amorphous In-Zn-O with In:Zn = 1:5, O atom (bonded to 4 Zn; 3.00 Å from the defect) at an O vacancy (charge 0; the missing O was bonded to 4 Zn; nearest metals Zn at 1.5 Å, Zn at 1.8 Å, Zn at 2.0 Å, Zn at 2.4 Å and Zn at 3.2 Å) by HSE06 on r2SCAN geometries (remark: such values missed their lab check; a learned potential made the glass) -> C_Q(¹⁷O) 2.23 MHz